Crystal	Space group	System	Functional	Average DOS within approximately ±0.4 eV of the Fermi level [states/eV per atom]	Near-E_F spin polarization [%]	Total spin magnetic moment of the cell [μB]	Largest single-site spin moment (m_max) [μB]
Nb5Fe4Si4	I4/m	neutral Fe on the Nb site (12-fold site), 26-atom simulation cell	GGA-PBEsol	0.752	1.95	1.419	2.041